Calculated properties

According to r2SCAN+rVV10, Zn-Mo co-doped wurtzite AlN with 25% Zn and 8.33% Mo on the cation sites (stress-free, one quasi-random Al32Zn12Mo4N48 cell, lowest unconstrained path found for polarization reversal in 48 formula units) (remark: an electronic state is unsure) has a transition-state cell volume normalized per cation site of 22.48 Å³ and an axial ratio c/a at the transition state of 1.612.
According to rev-vdW-DF2, an ordered monolayer of the sulfonic acid C6H6O3S (R-SO3H → RSO3* + H*, R = phenyl, H* on a surface anion) on bare wurtzite ZnO(10-10) (2.39 molecules per nm², 2 per cell) has an average number of bonds between adsorbate and surface, N$_b$ of 2 per molecule and an average O(molecule)–Zn(surface) bond distance of 2.07 Å.
At the DFT (r2SCAN) level, diffusion of O along the Cu(111)–TaN(0001) coincidence boundary, with N-terminated WC-type TaN (matched at 4:3 surface cells, rotated by 30°, TaN strained by -0.6% and -0.6%) (remark: this method missed its lab check; an idealized interface) shows a relative stability of substitutional O (energy above the lowest-energy O state there) of 0.00 eV and a relative stability of the O interstitial (energy above the lowest-energy O state there) of 0.14 eV.
At the r2SCAN+rVV10 level, polar orthorhombic (Pca21) Hf0.5Zr0.5O2 with Mg on 6.25% of the cation sites and compensating vacancies on 3.12% of the O sites ((001) film at +2% biaxial strain, one quasi-random Hf15Zr15Mg2O62 cell, uniform polarization reversal with the polar and spacer layers swapping roles) shows a mean displacement of the anion sublattice relative to the cation sublattice of 0.468 Å and an effective charge per anion over the polarization reversal path of -1.90 e.
At the RPBE//r2SCAN+rVV10 level, the reaction ZnEt2 → ZnEt* + Et* (dissociative adsorption) on clean tantalum (110) surface (1.23 nm² cell) (remark: r2SCAN+rVV10 missed its lab check on barriers) shows a transition-state energy relative to the adsorbed state of 0.07 eV, an E$_{TS}$ − E(separated reactants) of -0.49 eV and a reverse activation barrier E$_a$(rev) of 1.05 eV.
At the rev-vdW-DF2//r2SCAN+rVV10 level, the ligand transfer F* + BCl3 → Cl* + BFCl2, which hands Cl to a top Al atom (originally bonded to 2 O and 2 F) on fluorinated α-Al2O3(0001), with 10.2 F per nm² (1.37 nm² cell) (remark: r2SCAN+rVV10 missed its lab check on barriers; a lower path may exist; the starting site has a lower form) shows a ΔE‡ relative to the adsorbed state of 0.06 eV, an E$_{TS}$ − E$_{separated}$ reactants of -0.26 eV and an E$_{TS}$ − E$_{products}$(ads) of 0.29 eV.
At the transition-state theory on r2SCAN+rVV10 level, a single titanium adatom on copper (100) subjected to 1.5% in-plane biaxial compression (remark: not checked against measurements) shows an adatom hop rate per path along the easy diffusion direction at 25 °C of 2.7e+06 s⁻¹, an adatom hop rate per path along the easy diffusion direction at 100 °C of 4.6e+07 s⁻¹, an adatom hop rate per path along the easy diffusion direction at 250 °C of 1.1e+09 s⁻¹ and an adatom hop rate per path along the easy diffusion direction at 400 °C of 6.8e+09 s⁻¹.
According to DFT (r2SCAN), Al diffusion along the coincidence interface of Ru(0001) with Ti-terminated TiN(111) (matched at 16:13 surface cells, rotated by 13.9°, TiN strained by 0.3% and 0.3%) (remark: this method missed its lab check; an idealized interface) has a segregation energy relative to the most stable site in bulk Ru (negative = favourable) of -0.28 eV.
According to hybrid DFT (HSE06), a Sr dopant on an Al site (Sr$_{\mathrm{Al}}$) in alpha-aluminium fluoride (remark: this charge state isn't settled) has a r$_{min}$(Sr–F), charge state q = -1 of 2.23 Å and a magnitude of the Sr displacement from its lattice site for defect charge -1 of 0.02 Å.
At the one-shot HSE06 on r2SCAN+rVV10 orbitals and geometries level, a freestanding ZrO$_2$ membrane with (001) faces and 6 cation layers, derived from the antipolar orthorhombic Pbca polymorph (indexed on a 10.1 × 5.3 × 5.1 Å cell, bare, doped with 2 La for Zr and 1 O vacancy per 53 Å² cell, dopants in the second cation layer) (remark: not checked against measurements; the k-mesh can miss a band edge) shows an ionization energy (IE) on the side nearer the dopant atoms of 8.61 eV, an E$_{vac}$ − E$_{VBM}$ at the far surface of 7.33 eV, an E$_{EA}$ at the dopant-side face of 3.95 eV, an E$_{vac}$ − E$_{CBM}$ at the far surface of 2.67 eV and a theoretical VBM–CBM gap (counting any surface states) of 4.66 eV.
At the rev-vdW-DF2 level, CO$_2$* on Mo$_3$Si(110) (Si-terminated) with 17.0 O per nm² pre-adsorbed (1.35 nm² cell) (remark: this method missed its lab check on clean surfaces; the surface itself rearranges; the layer rearranges into a lower form than its reference; an adsorbed state may be short-lived; the layer has a lower arrangement that the search missed; the search may have missed a lower arrangement of the layer; may include a further rebuilding of the surface; it binds differently on the clean surface) shows a change in adsorbate binding energy from the clean surface (positive = weakened, negative = strengthened) of 0.14 eV.
According to HISS, an Al dopant on a Ti site (Al$_{\mathrm{Ti}}$) in anatase (titania) (net spin 2 μB at charge +1 and 1 μB at charge 0) (remark: the same atoms are lower as another defect; the carrier changes its orbital on the way; the host also self-traps holes; from an extrapolated curve; such barriers missed their lab check, and real ones can be far lower) has a ΔE$_b$ for hole capture, q = 0 (classical, from potential energy curves along the configuration coordinate) of 0.02 eV.
According to r2SCAN+rVV10 with HSE06 band edges, a Cu dopant on an Al site (Cu$_{\mathrm{Al}}$) in aluminum antimonide (in the growth that favours it most, with chemical potentials relative to the elements of -0.11 eV for Cu and -0.48 eV for Al) (remark: not checked against measurements) has an E$_{form}$ at the VBM (q = -1) of 2.10 eV, an E$_{form}$ at the VBM (q = -2) of 2.94 eV and a formation energy with the Fermi level at midgap of 1.19 eV.
At the r2SCAN+rVV10//rev-vdW-DF2 level, HCN* on NbSi$_2$(10$\bar{1}$2) (Si-terminated) with 2.0 N per nm² pre-adsorbed (1.53 nm² cell) (remark: the same calculation in rev-vdW-DF2 missed its lab check on clean surfaces; the surface itself rearranges; the search may have missed a lower arrangement of the layer) shows an adsorption energy E$_{ads}$ (negative = bound) of -2.14 eV and a change in adsorbate binding energy from the clean surface (positive = weakened, negative = strengthened) of 0.17 eV.
At the TASK on r2SCAN geometries level, bulk GaN (P63mc) in which chlorine occupies 2.78% of the nitrogen positions (impurity density 1.2×10²¹ cm⁻³) (periodic array of neutral dopants, at the undoped r2SCAN lattice, no spin-orbit coupling) (remark: not checked against measurements; the Fermi level is uncertain) shows an E$_F$ − E$_{CBM}$ of 1.745 eV.
According to DFT (r2SCAN), In-La co-doped wurtzite AlN with 16.7% In and 16.7% La on the cation sites (stress-free, one quasi-random Al32In8La8N48 cell, single domain) (remark: not checked against measurements) has a piezoelectric tensor element e33 of 1.18 C/m2, a piezoelectric tensor element e31 of -0.56 C/m2, a piezoelectric tensor element e15 of -0.49 C/m2 and a piezoelectric stress constant e$_{31}$,f of a clamped thin film of -0.97 C/m2.